First-principles data

In$_{6}$Se$_{5}$S, nanosheet, in-plane strain: +2%, biaxial by PBE0@PBE (remark: doubtful) → ionization potential 6.7 eV
MgH2MoO5 (P-1), -1% uniaxial strain along [001] by MACE-MPA-0+D3(BJ) (machine-learned potential) → energy relative to the unstrained cell 0.310 meV/atom, uniaxial stress, positive in tension -0.821 GPa